Calculated properties

Au (No. 225), Cl–vacancy complex
functional: DFT-r2SCAN
remark: not checked against measurements; the small cell strains the interstitial, raising its energy
log10 of the vacancies per host atom needed to trap half of the Cl (100 °C): -33.5
log10 of the vacancies per host atom needed to trap half of the Cl (400 °C): -18.8
log10 of the vacancies per host atom needed to trap half of the Cl (800 °C): -11.9

titanium silicide (TiSi2) (No. 63), one Cl atom captured by the Ti monovacancy
functional: DFT-r2SCAN
remark: not checked against measurements
log10 of the vacancies per host atom needed to trap half of the Cl (100 °C): -40.6
log10 of the vacancies per host atom needed to trap half of the Cl (400 °C): -23.0
log10 of the vacancies per host atom needed to trap half of the Cl (800 °C): -14.8